DFT results

overall reaction RuCl4(g) + 2 CH3OH(g) → Ru(s) + 2 HCHO(g) + 4 HCl(g) / ωB97M(2) with measured sublimation enthalpies (remark: the same calculation in ωB97M-V missed its lab check) / heat of reaction at 298 K (ΔH): -0.66 eV
overall reaction MoO2Cl2(g) + 3 CH3OH(g) → Mo(s) + 3 HCHO(g) + 2 HCl(g) + 2 H2O(g) / CCSD(T) with measured sublimation enthalpies / heat of reaction at 298 K (ΔH): 2.19 eV